crystal  space group  system  functional  remark  result
β-Si3N4(0001) with 6.0 NH2 and 6.0 NH per nm²  -  etch step (*N)2(*NH)SiH + HF(g) → (*N)2(*NH)SiF + H2(g) (HF replacing H), 1.50 nm² cell  transition-state theory on rev-vdW-DF2//r2SCAN+rVV10  r2SCAN+rVV10 missed its lab check on barriers  common logarithm of the rate in s⁻¹ per empty site for crossing the barrier from the gas at 1 Torr and 25 °C -13.3; common logarithm of the rate in s⁻¹ per empty site for crossing the barrier from the gas at 1 Torr and 250 °C -6.4; common logarithm of the rate in s⁻¹ per empty site for crossing the barrier from the gas at 1 Torr and 600 °C -2.6; log base 10 of the per-second reaction rate constant of the adsorbed species at 25 °C -12.1; log base 10 of the per-second reaction rate constant of the adsorbed species at 250 °C -1.4; log base 10 of the per-second reaction rate constant of the adsorbed species at 600 °C 4.4
gas-phase conversion of SiH$_{2}$Cl$_{2}$ to SiHCl$_{2}$OOH via protonolysis by H$_{2}$O$_{2}$ with release of H$_{2}$  -  -  ωB97X-D3(BJ)  -  bond length r(Si–H) (reactant 1, reacting bond) 1.47 Å; Mayer bond index for the Si-H bond that reacts in the first reactant 0.94; Hirshfeld partial charge on the Si atom of the first reactant 0.35 e; length of the reacting H–O bond in the second reactant 0.97 Å; Mayer bond order of the second reactant's reacting hydrogen–oxygen bond 0.98
dissociation of adsorbed Ti(CH$_{3}$)Cl into Ti(CH$_{3}$)* and Cl* on Al-terminated Al$_{3}$Ti(110)  -  -  rev-vdW-DF2  this method missed its lab check; the program warned about an electronic state  forward activation barrier from the adsorbed reactant 1.12 eV
Mg$_{3}$Hg  R32, No. 155  structure optimized with r2SCAN  r2SCAN with spin–orbit coupling  -  ballistic conductance per unit area across the (0001) plane 0.384 ×10¹⁵ S/m²; ballistic conductance per unit area across the (10$\bar{1}$0) plane 0.392 ×10¹⁵ S/m²; ballistic conductance per unit area across the (11$\bar{2}$0) plane 0.389 ×10¹⁵ S/m²; ballistic conductance per unit area across the (10$\bar{1}$1) plane 0.391 ×10¹⁵ S/m²
C11b molybdenum disilicide  -  Ga substitutional on Si (Ga$_\text{Si}$)  PBEsol  not checked against measurements  lowest principal elastic dipole moment (positive sign: defect expands the lattice) 1.1 eV; intermediate eigenvalue of the elastic dipole tensor (positive for lattice expansion) 1.1 eV; elastic dipole tensor, max. principal value (> 0 for expansion) 7.3 eV
glassy Al$_{2}$SiO$_{5}$  -  reaction Al-O + HF → Al-F + H-O of one molecule with one Al-O bond, for a single typical 1.8 Å bond, target Al 4-fold coordinated by O, leaving O attached to 1 Si and 2 Al at 92° and 138° to the bond  PBE0-D3(BJ) on r2SCAN+rVV10 geometries  the same calculation in r2SCAN+rVV10 missed its lab check on reaction energies; a learned potential made the glass; the search is unsure in glasses with a metal  energy of the product minus that of the free molecule plus the empty glass 0.23 eV
atomic Br adlayer on W(110)  -  slab area 1.14 × 10⁻¹⁴ cm² per cell  rev-vdW-DF2  -  WF at 8.8 per nm² 4.74 eV; mean atoms-in-molecules (Bader) net charge per adsorbate at 8.8 per square nanometre -0.45 e; WF at 10.5 per nm² 4.94 eV; mean atoms-in-molecules (Bader) net charge per adsorbate at 10.5 per square nanometre -0.42 e
InGaZnO$_{4}$ (amorphous, low density, 5.53 g/cm³)  -  Ga atom (bonded to 5 O at 1.91 to 2.19 Å), defect-free, melt-quenched sample 2  LAK on r2SCAN geometries  such values missed their lab check; a learned potential made the glass  ⁷¹Ga C_Q 9.6 MHz
reaction AgCl(CO)(g) + e⁻ → AgCl⁻(g) + CO⁺(g) + e⁻  -  -  PBE0-D3(BJ)//ωB97X-D3(BJ)  not checked against measurements  thermochemical threshold E$_{th}$(0 K) 13.61 eV
gas-phase electron–AlFI$_{2}$ collision process yielding the AlI$_{2}$⁺ fragment ion, a neutral F atom and 2 free electrons  -  -  ωB97M-V//ωB97X-D3(BJ)  not checked against measurements  thermochemical threshold E$_{th}$(0 K) 13.61 eV
rhodium (111) surface with adsorbed CH  -  slab area 1.01 × 10⁻¹⁴ cm² per cell  r2SCAN+rVV10//rev-vdW-DF2  the slab's lower magnetic state isn't used  average formation energy per adsorbate at a coverage of 1.0 nm⁻², relative to gas-phase CH$_{4}$ and H$_{2}$ 0.60 eV; average formation energy per adsorbate at a coverage of 4.0 nm⁻², relative to gas-phase CH$_{4}$ and H$_{2}$ 0.66 eV; average formation energy per adsorbate at a coverage of 6.0 nm⁻², relative to gas-phase CH$_{4}$ and H$_{2}$ 0.71 eV; average formation energy per adsorbate at a coverage of 7.9 nm⁻², relative to gas-phase CH$_{4}$ and H$_{2}$ 0.76 eV; average formation energy per adsorbate at a coverage of 9.9 nm⁻², relative to gas-phase CH$_{4}$ and H$_{2}$ 0.90 eV; average formation energy per adsorbate at a coverage of 11.9 nm⁻², relative to gas-phase CH$_{4}$ and H$_{2}$ 1.03 eV
F-decorated O vacancy near the interface of amorphous HfO$_{2}$ on amorphous InGaZnO$_{4}$  -  2.4 Å deep in a-InGaZnO$_{4}$, measured from interface 1  HSE06  one site in one model  net spin moment of the cell at charge +1 0.00 Bohr magnetons; closest-neighbor bond length of the F atom, to Ga, charge state +1 1.881 Å; intrinsic atomic orbital charge, F atom, q = +1 -0.48 e